First-principles data

According to rev-vdW-DF2, the sublimation of ZrF<sub>4</sub> (framework structure, space group P42/m, 8 formula units per primitive cell) (remark: this method missed its lab check on differences between like compounds; probably too high, as the crystal has no thermal expansion or disorder) has a S<sub>gas</sub> − S<sub>solid</sub> at 298 K and 1 bar of 216 J/(mol K). According to PBE0-D3(BJ)//ωB97X-D3(BJ), gaseous La(NH2) (name: amidolanthanum) (remark: not checked against measurements; not a one-electron transition, so may not be a spectrum's first strong band) has a vertical ionization energy of 5.25 eV. At the rev-vdW-DF2 level, an ordered monolayer of the carboxylic acid C19H38O2 (R-COOH → RCOO* + H*, R = octadecyl, H* on a surface anion) on clean (111) facet of Cu<sub>2</sub>O (coverage 4.84 molecules nm⁻², 3 per surface cell) (remark: this kind of calculation missed its lab check; a non-stoichiometric surface may be more stable; not every molecule is bonded to the surface; protons moved, so the layer isn't quite the equation's product; includes a rearrangement of the surface) shows a height of the monolayer's topmost atom above that of the uncoated surface, excluding hydrogen atoms of 21.0 angstrom. At the r2SCAN+rVV10 level, the reaction O-[C3H7Cl2Si]* + Hf(NMe2)4 → O-Hf(NMe2)3* + [C3H7Cl2Si]NMe2* (Hf(NMe2)4 = tetrakis(dimethylamido)hafnium) at a full inhibitor layer of trichloro(propyl)silane (bound by Si(nPr)Cl3 + H* → SiC3H7Cl2* + HCl; 2.5 per nm²), less one molecule per cell, on amorphous HfO<sub>2</sub> film surface with an areal OH density of 6.7/nm² (lateral cell area: 1.19 nm²) (remark: an unconfirmed saddle; one patch of a glass that a learned potential made) shows a length of the reacting Si–N bond in the transition-state structure of 2.58 angstrom, a length of the reacting Hf–O bond in the transition-state structure of 3.99 angstrom, a length of the reacting Si–O bond in the transition-state structure of 1.58 angstrom and a length of the reacting Hf–N bond in the transition-state structure of 2.14 angstrom. At the rev-vdW-DF2 level, the step c-[CH<sub>2</sub>CH<sub>2</sub>CH<sub>2</sub>CH<sub>2</sub>CHCH](ad) → c-[CH<sub>2</sub>CH<sub>2</sub>CH<sub>2</sub>CHCHCH](ad) + H(ad) on the Si-terminated (112) facet of tetragonal-phase WSi<sub>2</sub> shows a C-H bond length in the transition state (breaking bond) of 1.32 angstrom, a ν‡ (magnitude of the imaginary frequency, fixed slab) of 454 cm⁻¹, a net Bader charge of the adsorbate at the transition state of -0.60 e and a ΔZPE‡ (forward) of -0.18 eV. At the HSE06 (partly with r2SCAN force constants) + T-matrix and Boltzmann transport level, F<sub>i</sub> in boron nitride (BN) (No. 216) (defect charge -1, concentration 1e20 cm⁻³, carrier-phonon scattering not included) (remark: the same calculation in r2SCAN missed its lab check on dopants that give free carriers; the defect's scattering is probably a little low) shows a mean defect scattering rate of 3 THz phonons of 0.51 ns⁻¹, a mean defect scattering rate of 4 THz phonons of 1.7 ns⁻¹, a mean defect scattering rate of 6 THz phonons of 11 ns⁻¹, a mean defect scattering rate of 8 THz phonons of 320 ns⁻¹, a mean defect scattering rate of 12 THz phonons of 130 ns⁻¹ and a mean defect scattering rate of 16 THz phonons of 170 ns⁻¹. According to transition-state theory on PBEsol, a single Au adatom on Ti(0001) (remark: the same calculation in r2SCAN+rVV10 missed its lab check on barriers; the program warned about an electronic state; only a scale, as the barrier is under 3 kT) has a per-path rate constant for hopping in the lowest-barrier direction at 250 °C of 1.4e+11 s⁻¹ and a per-path rate constant for hopping in the lowest-barrier direction at 400 °C of 2.4e+11 s⁻¹. According to optB88-vdW//rev-vdW-DF2, P-covered NiAl(110) surface with Al/Ni termination (atomic P adlayer) (simulation cell of 0.94 nm² in the surface plane) (remark: not checked against measurements) has an average formation energy per adsorbed species at 14.9 per square nanometre, relative to PH<sub>3</sub> and H<sub>2</sub> in the gas phase of -0.46 eV and an average formation energy per adsorbed species at 17.0 per square nanometre, relative to PH<sub>3</sub> and H<sub>2</sub> in the gas phase of -0.40 eV. According to r2SCAN+rVV10, SiCl<sub>4</sub> adsorbed on fluorinated wurtzite ZnO(0001), with 5.6 bridging F per nm² (0.92 intact molecules per nm²) (remark: the slab has an unscreened polarization field; at best metastable, as a reacted form is lower in r2SCAN+rVV10; a bond of the surface opens) has an adsorption-induced deformation energy of the surface of 1.68 eV, an adsorbate contribution to the deformation energy of 2.50 eV, an adsorbate-slab interaction energy, excluding deformation energies of -5.62 eV, a nonlocal vdW term of the adsorption energy of -0.50 eV, a ΔZPE_ads of 0.03 eV and a highest harmonic wavenumber of the adsorbate of 792 cm⁻¹. According to GGA-PBEsol, a vacancy of Ta in Ta (Im-3m) (in the lowest form on its migration path) (remark: this method missed its lab check) has a defect relaxation volume of -7.8 Å^3. According to HSE06-D3(BJ)//r2SCAN+rVV10, the reaction GaCl3(CO)* + CO(g) → GaCl3(CO)2* at a top Ga atom (originally bonded to 3 O) on bare β-Ga2O3(010) (1.37 nm² cell) (remark: not checked against measurements; a state may be metastable; the surface is metastable, as it has a lower form) has a ligand uptake energy (negative = exothermic) of -0.46 eV. At the HSE06 ΔSCF on r2SCAN+rVV10 geometries level, a C atom (in C3H7Cl2HfO; bonded to H, O and 2 C) of the adsorbed product of the step O-HfCl3* + iPrOH → O-HfCl2(OiPr)* + HCl (earlier: HfCl4 binds at O-H and loses Cl as HCl) on α-cristobalite SiO2(101) with 4.9 single silanols per nm² (coverage 0.61 per nm²) (remark: its lab check passed, but had no case like this; the product may have lower forms) shows a C 1s BE (vs. E<sub>vac</sub> of the adsorbate-free surface, one-point calibration to experiment) of 292.00 eV. According to RPBE//rev-vdW-DF2, the reaction MoCp2* → Mo(cyclo[CCHCHCHCH])(Cp)* + H* on Mo/N-terminated β-Mo2N(001) (remark: this method puts whole depositions too far uphill) has a reaction energy with each species adsorbed separately of -0.21 eV. According to optB88-vdW//PBE0-D3(BJ), the gas-phase reaction CH3NHCCH → CH3NCCH + H (remark: not checked against measurements) has a molar reaction enthalpy at 298 K of 324.3 kJ mol⁻¹. According to HSE06 on r2SCAN geometries, a Ga atom (bonded to 5 O; 3.55 Å from the defect) at interstitial H (charge +1; as a hydroxyl; nearest metals Zn at 2.5 Å, In at 2.5 Å, Zn at 2.8 Å, In at 2.8 Å and Zn at 2.8 Å) in In-Ga-Zn oxide (amorphous, 1:3:6 metal atomic ratio) (remark: such values missed their lab check; a learned potential made the glass) has a ⁷¹Ga quadrupolar coupling constant C_Q of 21.2 MHz. According to r2SCAN+rVV10, the reaction AsH3(g) + CH3* → AsH2* + CH4(g) (exchange with a surface group; the molecule's H atom bonds to the surface group's C atom, and the rest of the molecule stays on the surface) at a surface Ga atom on otherwise clean (110)-oriented GaAs surface (adjacent As-H group, surface supercell of 1.35 nm²) has a transition-state Bader charge of the reacting Ga atom of 0.89 e, a transition-state Bader charge of the reacting C atom of -0.42 e, a transition-state Bader charge of the reacting As atom of 0.35 e and a transition-state Bader charge of the reacting H atom of 0.13 e.